According to GGA-PBEsol, La4Zr3ScBi2Sb2 (space group No. 5) (remark: doubtful: the cell and its end members may not have kept one structure) has an enthalpy of mixing ΔH_mix from the I4mm end members La2Sc2BiSb and La2Zr2BiSb of 14.27 meV per atom.